Q: What does PBEsol+SOC give for As incorporated on the Te sublattice (As(Te)) in Mg2SiTe4 [I-42m] (substitution level 1/20)?
A: The total spin moment per cell is 0.990 μB, the largest atomic spin magnetic moment is 0.311 μB and the maximum absolute m_orb over all atomic sites is 0.010 μB.

Q: What does r2SCAN+D3(BJ) give for Ga2S5 (gallium sulfide) [C2/m]?
A: The bulk modulus B is 25 GPa.

Q: What does hybrid DFT (HSE06) give for ZrCo4Ge6 (zirconium cobalt germanide) [I-42m] (remark: doubtful: it includes the strain energy of another functional's geometry)?
A: The formation energy from the elements is -0.11 eV atom⁻¹.

Task: estimate the DFT (r2SCAN) result for a neutral S vacancy (next to 2 Pb and 4 Sn) in Pb2Sn2S3Te [P-1] (32-atom cell).
Answer: calculated largest gap near EF 0.494 eV and calculated HOMO-LUMO energy gap ΔEHL 0.000 eV

Task: estimate the hybrid DFT (HSE06) result for ScPd6Ga2 [C2/m].
Answer: density of electronic states g(E) within roughly 0.2 eV on either side of the Fermi level 0.317 states/eV per atom

Q: What does DFT (r2SCAN) give for BaZnGe (barium zinc germanide) [P6_3/mmc]?
A: The density of electronic states g(E) within roughly 0.2 eV on either side of the Fermi level is 0.192 states/eV per atom.

Task: estimate the DFT (PBEsol) result for the (11-20) facet of Mn2ZnC (manganese zinc carbide) [R-3m] (7.0 Å thick film).
Answer: work function 4.11 eV

Task: estimate the DFT (r2SCAN) result for MoNiP (molybdenum nickel phosphide) [P-62m].
Answer: density of electronic states g(E) within roughly 0.4 eV on either side of the Fermi level 0.627 states/eV per atom

Q: What does PBEsol+U give for Sn incorporated on the Tl sublattice (Sn(Tl)) in Na2TlFeO4 (sodium thallium iron oxide) [P2/m] (substitution level 1/4)?
A: The calculated largest gap near EF is 1.049 eV and the calculated HOMO-LUMO energy gap ΔEHL is 0.000 eV.

Q: What does HISS give for a (11-20)-oriented Cd3ZnS3Te surface [P3m1] (6.2 Å thick film)?
A: The EA is 3.44 eV.

Q: What does DFT (PBEsol) give for a (010)-oriented intermetallic W6Mo surface [Fmmm] (8.9 Å thick film)?
A: The E_surf is 3.50 J/m2.

Task: estimate the DFT (PBEsol) result for the (10-10) surface of CaNi2 [P63/mmc] (4.3 Å film).
Answer: work function 2.78 eV

Task: estimate the LDA (VWN) result for V3Pd6CuAg2 [Cmmm].
Answer: calculated bandgap energy 0.00 eV

Task: estimate the hybrid DFT (HSE06) result for the (100) surface of Ti3Ru4Al [I4/mmm] (10.7 Å film).
Answer: calculated bandgap energy 0.00 eV

Q: What does r2SCAN+rVV10 give for In substituting for Ge (site 7 of 9) in Sn2Ge9Si [P3m1] (1 in 36) (remark: doubtful)?
A: The energy of substitution is 0.44 eV.

Q: What does hybrid DFT (HSE06) give for Rb3MnH5 (rubidium manganese hydride) [I4/mcm] (remark: not the ground state)?
A: The calculated largest gap near EF is 3.626 eV, the calculated HOMO-LUMO energy gap ΔEHL is 3.626 eV and the largest atomic spin magnetic moment is 3.830 μB.